Computed values

Ba3Ni(CN)3 (P63/m) | DFT-r2SCAN | electrons outside the atoms per formula unit: 0.09